crystal	case	method	remark	minimum Cu–Cu bond length [Å]	length of the longest copper–copper bond [Å]	d(Cu–Si_ads) [Å]
uncovered (100) face of copper	surface Cu atom (bonded to 8 Cu, and to Si of the adsorbate; level with the adsorbate-free surface's top heavy atom; one of 2 alike) beside reacted Si2Cl6 (split into Cl5Si2 (on Cu) and Cl (on Cu)), surface coverage 0.99 nm⁻²	r2SCAN+rVV10	other products may be lower	2.45	2.57	2.40